DFT results

orthorhombic intermetallic LaRhSn2 (Cmcm) / PBE / bulk modulus 81 GPa
orthorhombic B2MnO4 (Ama2), double counting: following, kelvin: 600 / PBEsol+DMFT at 600 K, paramagnetic / Eg (DMFT, paramagnetic) 6.0 eV / largest PM-state long-lived site magnetic moment along one axis calculated with DMFT 4.9 μB / max. local √⟨m_z²⟩ (DMFT) 4.89 μB
monoclinic Cl5F2InSc2 (C2/m) / r2SCAN+rVV10 / bulk modulus 27 GPa
tetragonal AsSeTh (P4/nmm) / r2SCAN / volumetric mass density 8.74 g cm⁻³ / energy relative to the most stable decomposition products 9 meV atom⁻¹ / cohesion energy 5.42 eV per atom / total DOS at the Fermi energy 0.32 per eV per atom
triclinic F4O2P2 (P1) / r2SCAN+D4 / heat of formation -2.42 eV per atom
orthorhombic calcium beryllium oxide CaBe4O5 (Cmc21) / r2SCAN / cell volume per atom 8.5 Å3/atom
AsHF6 (Cm) / r2SCAN+D4 / magnetic moment 0.00 μB/atom
hexagonal intermetallic LuPt2Sn2 (P63/mmc) / r2SCAN / magnetic moment 0.00 μB/atom
orthorhombic calcium nickel silicide CaNiSi (Pnma) / r2SCAN / calculated Eg 0.00 eV
rhombohedral holmium lutetium sulfide HoLuS3 (R32) / r2SCAN+rVV10 / volumetric mass density 6.01 g cm⁻³ / energy relative to the most stable decomposition products 21 meV atom⁻¹
wurtzite MgTe / r2SCANh / heat of formation -1.11 eV per atom; vs experiment: formation enthalpy -208 kJ/mol (wurtzite (B4), 298 K)
eskolaite (Cr2O3), double counting: following, kelvin: 600 / PBEsol+DMFT at 600 K, paramagnetic / DMFT spectral gap in the paramagnetic state 2.3 eV / largest PM-state long-lived site magnetic moment along one axis calculated with DMFT 2.9 μB / max. local √⟨m_z²⟩ (DMFT) 3.04 μB; vs experiment: Cr2O3 (R-3c): band gap 3.4 eV
monoclinic Cr3La2MoO12Sr2 (C2/m) / r2SCAN / volumetric mass density 6.28 g cm⁻³ / energy relative to the most stable decomposition products 14 meV atom⁻¹ / cohesion energy 6.05 eV per atom
rhombohedral sodium zinc arsenide NaZn4As3 (R-3m) / r2SCAN+rVV10 / calculated Eg 0.35 eV
triclinic FeKO6Si2 (P1) / HSE06 / Heyd–Scuseria–Ernzerhof (HSE06) energy gap Eg 4.81 eV
RbCuTe (P63/mmc) / PBE / cell volume per atom 31.9 Å3/atom
FeSi-type OsSi (P213) / r2SCAN+rVV10 / magnetic moment 0.00 μB/atom
tetragonal zinc manganese chloride ZnMn2Cl6 (P42/mnm) / a study of an altermagnet's splitting in HSE06 (with r2SCAN+U's k-mesh correction) / mean altermagnetic spin-splitting energy calculated with the HSE06 hybrid functional 0.105 eV
Cs2CrSnCl6 (Fm-3m) / PBE / maximum atomic magnetic moment μ_max 3.41 μB / spontaneous magnetization 0.15 T / abs(P(EF)) 100 % / magnetic energy difference ΔE = E_other − EFM (lowest-energy other order) 8 meV per magnetic atom
rhombohedral intermetallic V2Ni3Pt3 (R-3m) / r2SCAN / heat of formation -0.33 eV per atom
cubic lithium tantalum sulfide Li3TaS4 (P-43m) / G0W0@r2SCAN, before the exciton / calculated G0W0 band gap without excitonic effects 5.48 eV
tetragonal manganese tin oxide Mn2SnO6 (P42/mnm) / r2SCAN / cell volume per atom 10.1 Å3/atom
tetragonal erbium rhodium germanide ErRh2Ge2 (I4/mmm) / PBE / heat of formation -0.86 eV per atom
hexagonal lithium manganese cobalt phosphide LiMn3Co3P4 (P-6m2) / r2SCAN / magnetic moment 0.00 μB/atom